Calculated properties

Crystal & Space group & System & Functional & Remark & Surface energy [J/m2] \\
\hline
TiPdAu2 & Pmmn & (001) surface, 9.9 Å film & EAM (force field) & - & 1.11 \\
Sr$_{2}$CdO$_{3}$ & P$\bar{3}$m1, #164 & (10$\bar{1}$0)-oriented surface, 15.4 Å film & r2SCAN & doubtful: the cells may differ in a second way, such as a distortion that only some of them made, so their differences needn't come from the stated change & 1.37 \\
LiF2H & R-3m & (10-10) surface, 4.3 Å film & TM & doubtful: it includes the strain energy of another functional's geometry & 0.71 \\
Hf$_{4}$PdCu & P4/mmm, #123 & (110)-oriented surface, 4.5 Å film & r2SCAN+D3(BJ)-ATM & - & 2.15 \\
Rb2PdF3Br & Amm2 & (110) surface, 9.0 Å film & SevenNet-0 (machine-learned potential) & doubtful: the cells may differ in a second way, such as a distortion that only some of them made, so their differences needn't come from the stated change & 0.21 \\
1T-Li$_{2}$NiO$_{2}$ & - & (0001)-oriented surface, 4.9 Å film & WC & doubtful: it includes the strain energy of another functional's geometry & 0.39 \\
Sc$_{4}$PtNi$_{3}$ & R$\bar{3}$m, #166 & (11$\bar{2}$0)-oriented surface, 8.9 Å film & HSE12s & doubtful: it includes the strain energy of another functional's geometry & 1.32 \\
ordered Zr$_{0.5}$Ti$_{0.5}$As & P$\bar{3}$m1, #164 & (11$\bar{2}$0)-oriented surface, 7.4 Å film & SG4 & doubtful: it includes the strain energy of another functional's geometry & 1.62 \\
Au2Ag3 & Immm & (010) surface, 6.1 Å film & EAM (force field) & - & 1.01 \\
Cd$_{2}$ZnS$_{2}$Te & P3m1, #156 & (11$\bar{2}$0)-oriented surface, 8.3 Å film & vdW-DF2 & doubtful: it includes the strain energy of another functional's geometry & 0.18 \\
FrAlPo$_{2}$ & C2/c, #15 & (001)-oriented surface, 12.3 Å film & r2SCAN & - & 0.28 \\
NiAu$_{2}$In & I4/mmm, #139 & (100)-oriented surface, 6.1 Å film & SevenNet-l3i5 (machine-learned potential) & - & 0.91 \\
Zn$_{2}$Al$_{3}$ & P$\bar{3}$m1, #164 & (10$\bar{1}$0)-oriented surface, 9.7 Å film & PET-OMAD-S (machine-learned potential) & - & 1.03 \\
VPt4 & I4/m & (110) surface, 4.3 Å film & PET-OMAD-S (machine-learned potential) & - & 2.45 \\
tin monocarbide & R$\bar{3}$m, #166 & (11$\bar{2}$0)-oriented surface, 3.5 Å film & LDA & - & 0.89 \\
MnAl2 & Fddd & (010) surface, 3.9 Å film & PET-OMat-S (machine-learned potential) & - & 1.85 \\
YPd$_{3}$Au$_{4}$ & I4/mmm, #139 & (100)-oriented surface, 8.1 Å film & HSE06 & doubtful: it includes the strain energy of another functional's geometry & 1.12 \\
TiMnO$_{4}$ & P2/c, #13 & (001)-oriented surface, 9.7 Å film & PBEsol+U & not the ground state; doubtful: it includes the strain energy of another functional's geometry & 1.60 \\
ordered Mg$_{0.25}$Hg$_{0.5}$Zn$_{0.25}$Te & R3m, #160 & (11$\bar{2}$0)-oriented surface, 9.0 Å film & PET-MAD-S 1.6 (machine-learned potential) & - & 0.25 \\
ordered Sr$_{0.5}$Ca$_{0.5}$TiO$_{3}$ & I$\bar{4}$2m, #121 & (100)-oriented surface, 10.8 Å film & r2SCAN & - & 1.13 \\
CuMnBiSe3 & P21/m & (010) surface, 5.9 Å film & r2SCAN & not the ground state & 0.46 \\
Ag8Cu & R-3 & (0001) surface, 6.9 Å film & HSE06 & doubtful: it includes the strain energy of another functional's geometry & 0.77 \\
CsPdBr3 & C2/m & (010) surface, 5.4 Å film & rev-vdW-DF2 & doubtful: it includes the strain energy of another functional's geometry & 0.13 \\
Ta$_{4}$Rh$_{5}$In & P4/mmm, #123 & (110)-oriented surface, 8.1 Å film & HSE12s & doubtful: it includes the strain energy of another functional's geometry & 2.50 \\
MnPd$_{4}$Al$_{5}$ & P4/mmm, #123 & (110)-oriented surface, 8.5 Å film & PBEsol & - & 1.48 \\
Rb2HgO2 & I4/mmm & (110) surface, 5.8 Å film & MACE-MPA-0 (machine-learned potential) & - & 0.18 \\
TiNbWAl & F$\bar{4}$3m, #216 & (110)-oriented surface, 11.2 Å film & PBEsol & - & 2.35 \\
MoIr$_{2}$Al & P4/mmm, #123 & (110)-oriented surface, 6.0 Å film & rev-vdW-DF2 & doubtful: it includes the strain energy of another functional's geometry & 3.05 \\
ordered Hg$_{0.25}$Zn$_{0.75}$Te & Cm, #8 & (010)-oriented surface, 10.9 Å film & PBEsol & - & 0.27 \\
V$_{2}$TiO$_{5}$ & Cmcm, #63 & (001)-oriented surface, 14.6 Å film & r2SCAN+D3(BJ)-ATM & doubtful: it includes the strain energy of another functional's geometry & 1.35 \\
AgSn$_{2}$Bi & P2$_{1}$/m, #11 & (010)-oriented surface, 13.0 Å film & PET-OMAD-S (machine-learned potential) & - & 0.52 \\
CsGeBiBr6 & P312 & (11-20) surface, 14.5 Å film & HSE06 & doubtful: it includes the strain energy of another functional's geometry & 0.09 \\